With ωB97X-D3(BJ), we obtain for gaseous c-C5F8 (name: octafluorocyclopentene) a shortest C-F bond length of 1.319 Å, a longest C-F bond length of 1.348 Å, a shortest C-C bond length of 1.335 Å and a longest C-C bond length of 1.566 Å.